First-principles data

Within r²SCAN, RbMgBO3 (P2_13) is found to have a net moment of 0.00 μB per atom.

Within r2SCAN+rVV10, LiIr3 (P-3m1) is found to have a net moment of 0.00 μB per atom.

Ca4RhAu15Pb4 (R3m) was studied in r²SCAN (remark: the magnetic order is undecided), where its net moment equals 0.02 μB per atom.

Within r2SCAN+rVV10, Tl5Se2Br (I4/mcm) is found to have a net moment of 0.00 μB per atom.

Within r²SCAN, ScRuH (Pmma) is found to have a net moment of 0.00 μB per atom.

Within r²SCAN, KYSiS4 (P2_1) is found to have a net moment of 0.00 μB per atom.

Within r2SCAN+rVV10, Cs3Ag3I2Br4 (I-4m2) is found to have a net moment of 0.00 μB per atom.

Within r²SCAN, Ir2Si (Pnma) is found to have a net moment of 0.00 μB per atom.

Within r²SCAN, CsBaPt4 (F-43m) is found to have a net moment of 0.00 μB per atom.

Ni5Zn3Ge2 (R-3m) was studied in r²SCAN, where its net moment equals 0.00 μB per atom.

Within HSE06+D3, CdCl2 (P4/nmm) is found to have a net moment of 0.00 μB per atom.

Li3(SO4)Br (P4/nmm) was studied in r²SCAN, where its net moment equals 0.00 μB per atom.

Within r²SCAN, MgSb2O6 (P-31m) is found to have a net moment of 0.00 μB per atom.

Within r²SCAN, RaYPt2 (Pmmn) is found to have a net moment of 0.00 μB per atom.

Within r²SCAN, Ta2B (Cmcm) is found to have a net moment of 0.00 μB per atom.

Within r²SCAN, Ni2Ir2Pt (I4/mmm) is found to have a net moment of 0.00 μB per atom.

Tm2TeS2 (Immm) was studied in r2SCAN+rVV10 (remark: 4f moments left out), where its net moment equals 0.00 μB per atom.

K2PtPb (Cmcm) was studied in r2SCAN+rVV10, where its net moment equals 0.10 μB per atom.

LuPtTe (P4/nmm) was studied in r2SCAN+rVV10, where its net moment equals 0.00 μB per atom.

Within r²SCAN, CsIr2P2 (I4/mmm) is found to have a net moment of 0.00 μB per atom.

HgZnGeS4 (I-4) was studied in r2SCAN+rVV10, where its net moment equals 0.00 μB per atom.

Within r²SCAN, K4SiO4 (P-42_1c) is found to have a net moment of 0.00 μB per atom.

AgInSn2S6 (C2/m) was studied in GGA-PBEsol, where its net moment equals 0.00 μB per atom.

InSbO4 (P2/c) was studied in r²SCAN, where its net moment equals 0.00 μB per atom.